Computed values

[transition-state theory on rev-vdW-DF2//r2SCAN+rVV10] amorphous SiO2 surface with an OH density of 4.1 nm⁻², reaction O-H* + Mo(C6H6)2 → O-Mo(C6H6)(C6H6·H)* at a full inhibitor layer of acetic acid (bound by AcOH + OH* → C2H3O2* + H2O; 3.4 per nm²), cell footprint 1.45 nm², gas pressure set to 10 Pa (remark: not checked against measurements; a structure isn't fully relaxed; one patch of a glass that a learned potential made; the product can fall back, so it assumes a further step that takes 1 s; the slab has a lower form; with estimated vibrations): log10 of net reaction events per site per second at 150 °C, disregarding competing reactions = -31.1, log10 of net reaction events per site per second at 250 °C, disregarding competing reactions = -27.9, log10 of net reaction events per site per second at 350 °C, disregarding competing reactions = -25.6
[transition-state theory on r2SCAN+rVV10] TiN (100), bare, reaction [C2H3O2]* + Ru(EtCp)(dmpd) → dmpd* + [C2H3O2]Ru(EtCp)* (Ru(EtCp)(dmpd) = (2,4-dimethylpentadienyl)(ethylcyclopentadienyl)ruthenium) at a full inhibitor layer of acetic acid (bound by AcOH → C2H3O2* + ½ H2; 5.6 per nm²), cell footprint 1.78 nm², gas pressure set to 10 Pa (remark: not checked against measurements; from a constrained structure, not a true saddle; its electronic state is in doubt; the final products' energy is unknown; with estimated vibrations): log10 of net reaction events per site per second at 150 °C, disregarding competing reactions = -61.7, log10 of net reaction events per site per second at 250 °C, disregarding competing reactions = -50.2, log10 of net reaction events per site per second at 350 °C, disregarding competing reactions = -42.4
[transition-state theory on r2SCAN+rVV10] bare Ru(0001), reaction [C2H3O2]* + Ru(PhEt)(Et-chd) → [C2H3O2]Ru(PhEt)* + Et-chd (Ru(PhEt)(Et-chd) = (1-ethyl-1,4-cyclohexadiene)(ethylbenzene)ruthenium) at a full inhibitor layer of acetic acid (bound by AcOH → C2H3O2* + ½ H2; 7.6 per nm²), less one molecule per cell,, 1.57 nm² cell, gas at 10 Pa (remark: not checked against measurements; from a constrained structure, not a true saddle; with estimated vibrations): log10 of net reaction events per site per second at 150 °C, disregarding competing reactions = -23.4, log10 of net reaction events per site per second at 250 °C, disregarding competing reactions = -18.9, log10 of net reaction events per site per second at 350 °C, disregarding competing reactions = -15.8
[transition-state theory on rev-vdW-DF2//r2SCAN+rVV10] bare W(110), reaction HfCl4 → HfCl3* + Cl* at a full inhibitor layer of acetylacetone (enol) (bound by Hacac → C5H7O2* + ½ H2; 2.7 per nm²), 1.48 nm² cell, gas at 10 Pa (remark: not checked against measurements; from a constrained structure, not a true saddle; the product can fall back, so it assumes a further step that takes 1 s; the top may be a constrained point on the way into the layer; with estimated vibrations): log10 of net reaction events per site per second at 150 °C, disregarding competing reactions = -14.4, log10 of net reaction events per site per second at 250 °C, disregarding competing reactions = -14.4, log10 of net reaction events per site per second at 350 °C, disregarding competing reactions = -14.3
[transition-state theory on r2SCAN+rVV10] amorphous Si3N4 with surface densities of 4.3 NH2 and 4.3 NH per nm², reaction [C5H7O2]* + Ru(EtCp)(dmpd) → dmpd* + [C5H7O2]Ru(EtCp) (Ru(EtCp)(dmpd) = (2,4-dimethylpentadienyl)(ethylcyclopentadienyl)ruthenium) at a full inhibitor layer of acetylacetone (enol) (bound by Hacac + NH2* → C5H7O2* + NH3; 3.4 per nm²), cell footprint 1.16 nm², gas pressure set to 10 Pa (remark: not checked against measurements; a structure isn't fully relaxed; from a constrained structure, not a true saddle; its edge-sharing tetrahedra may be unusually reactive; one patch of a glass that a learned potential made; the final products' energy is unknown; the slab has a lower form; with estimated vibrations): log10 of net reaction events per site per second at 150 °C, disregarding competing reactions = -90.9, log10 of net reaction events per site per second at 250 °C, disregarding competing reactions = -73.7, log10 of net reaction events per site per second at 350 °C, disregarding competing reactions = -62.0
[transition-state theory on rev-vdW-DF2//r2SCAN+rVV10] amorphous HfO2 surface with an OH density of 6.7 nm⁻², reaction Hf(NMe2)4 → HfC8H24N4(H)* (in which the surface's O-H bond parts, with what it took from the surface in brackets; Hf(NMe2)4 = tetrakis(dimethylamido)hafnium) at a full inhibitor layer of iodoethane (bound by EtI → C2H5* + I*; 1.7 per nm²), less one molecule per cell,, cell footprint 1.19 nm², gas pressure set to 10 Pa (remark: not checked against measurements; one patch of a glass that a learned potential made; the product can fall back, so it assumes a further step that takes 1 s; with estimated vibrations): log10 of net reaction events per site per second at 150 °C, disregarding competing reactions = 0.8, log10 of net reaction events per site per second at 250 °C, disregarding competing reactions = -3.3, log10 of net reaction events per site per second at 350 °C, disregarding competing reactions = -6.1
[transition-state theory on rev-vdW-DF2//r2SCAN+rVV10] clean Cu(111) surface, reaction [C5H4N]* + HfI4 → I* + [C5H4N]HfI3* at a full inhibitor layer of pyridine (bound by pyridine → C5H4N* + ½ H2; 4.7 per nm²), less one molecule per cell,, cell footprint 1.48 nm², gas pressure set to 10 Pa (remark: not checked against measurements; a higher saddle may lie on the way; a product has no bond to the surface, and might desorb; the product can fall back, so it assumes a further step that takes 1 s; with estimated vibrations): log10 of net reaction events per site per second at 150 °C, disregarding competing reactions = 3.8, log10 of net reaction events per site per second at 250 °C, disregarding competing reactions = 0.6, log10 of net reaction events per site per second at 350 °C, disregarding competing reactions = -1.8
[transition-state theory on r2SCAN+rVV10] amorphous Al2O3 with 7.2 OH per nm², reaction O-H* + MoF6 → O-MoF5* + HF at a full inhibitor layer of butylphosphonic acid (bound by BuPO3H2 + OH* → PC4H10O3* + H2O; 5.4 per nm²), less one molecule per cell,, 1.11 nm² cell, gas at 10 Pa (remark: not checked against measurements; one patch of a glass that a learned potential made; the reference layer relaxed to a lower form; the slab has a lower form; with estimated vibrations): log10 of net reaction events per site per second at 250 °C, disregarding competing reactions = -1.7, log10 of net reaction events per site per second at 400 °C, disregarding competing reactions = -1.7, log10 of net reaction events per site per second at 550 °C, disregarding competing reactions = -1.6